DFT results

crystal, symmetry, functional, result
Bi1 Hg2 Rb2, "Immm, orthorhombic", r²SCAN+rVV10, density of states at the Fermi level with spin-orbit coupling 0.40 per eV per atom
Au1 C1 Sb1 Sc4, "Cmcm, orthorhombic", DFT-r2SCAN, density of states at the Fermi level with spin-orbit coupling 0.47 per eV per atom
Ge1 Ir1 Tb1, "Pnma, orthorhombic", DFT-r2SCAN, density of states at the Fermi level with spin-orbit coupling 0.34 per eV per atom
TiNiPdAu, I-4m2, DFT-r2SCAN, density of states at the Fermi level with spin-orbit coupling 0.38 per eV per atom
Au4 Ba3 Ge4, "Immm, orthorhombic", DFT-r2SCAN, density of states at the Fermi level with spin-orbit coupling 0.51 per eV per atom
La2 Pd3 Sn4 Zn1, "P-4m2, tetragonal", DFT-r2SCAN, density of states at the Fermi level with spin-orbit coupling 0.38 per eV per atom
Mo3 Pt2 Rh2, "P-1, triclinic", DFT-r2SCAN, density of states at the Fermi level with spin-orbit coupling 0.78 per eV per atom
Pd14PtCu, Amm2, DFT-r2SCAN, density of states at the Fermi level with spin-orbit coupling 1.26 per eV per atom
SnGeTeSe, R3m, r²SCAN+rVV10, density of states at the Fermi level with spin-orbit coupling 0.08 per eV per atom
Ba3Pd2Au2Ge4, Immm, DFT-r2SCAN, density of states at the Fermi level with spin-orbit coupling 0.68 per eV per atom
K4Ce3ThS8, R-3m, r²SCAN+rVV10, density of states at the Fermi level with spin-orbit coupling 0.56 per eV per atom
Ag2 Au1 Ba3, "Cmmm, orthorhombic", DFT-r2SCAN, density of states at the Fermi level with spin-orbit coupling 0.87 per eV per atom
Li1 Te2 Tl3, "Ibam, orthorhombic", r²SCAN+rVV10, density of states at the Fermi level with spin-orbit coupling 0.01 per eV per atom
Ca2FeSn2, C2/m, DFT-r2SCAN, density of states at the Fermi level with spin-orbit coupling 0.23 per eV per atom
Pt1 Si3 Zr1, "P2/m, monoclinic", DFT-r2SCAN, density of states at the Fermi level with spin-orbit coupling 0.24 per eV per atom; E_coh (SOC) 5.60 eV per atom
HfZn3, P63/mmc, DFT-r2SCAN, density of states at the Fermi level with spin-orbit coupling 0.45 per eV per atom; E_coh (SOC) 2.84 eV per atom
Ir3 Ni5, "P4/mmm, tetragonal", DFT-r2SCAN, density of states at the Fermi level with spin-orbit coupling 1.21 per eV per atom; E_coh (SOC) 5.19 eV per atom
Cs2 Np1 Pa1 S4, "P2/m, monoclinic", r²SCAN+rVV10, density of states at the Fermi level with spin-orbit coupling 0.40 per eV per atom
HfPd3, Pm-3m, DFT-r2SCAN, density of states at the Fermi level with spin-orbit coupling 0.13 per eV per atom
CaPt2Al2, P4/nmm, DFT-r2SCAN, density of states at the Fermi level with spin-orbit coupling 0.45 per eV per atom; E_coh (SOC) 5.00 eV per atom
Ga1 Mn4 Ta3, "P4/mmm, tetragonal", DFT-r2SCAN, density of states at the Fermi level with spin-orbit coupling 0.35 per eV per atom
LaMg2Sb2, Cmcm, r²SCAN+rVV10, density of states at the Fermi level with spin-orbit coupling 0.29 per eV per atom
Ba1 Mg1 Pt2 Sn1, "I-4m2, tetragonal", DFT-r2SCAN, density of states at the Fermi level with spin-orbit coupling 0.50 per eV per atom
Au1 In2 Mg5 Pd2, "P4/mbm, tetragonal", DFT-r2SCAN, density of states at the Fermi level with spin-orbit coupling 0.34 per eV per atom